a free-standing (011) film of 8 cation layers cut from polar orthorhombic (Pca21) HfO2, polar axis c, with 1 × (3 O replaced by 2 N) on each face per 37 Å² cell
functional: r2SCAN+rVV10
remark: not checked against measurements; includes the effect of the field from its faces' net charge; rough, as the bare film leaves this phase
reaction energy per 3 O replaced by 2 N in the bare film, consuming NH₃ and releasing H₂O (negative if favorable): 5.279 eV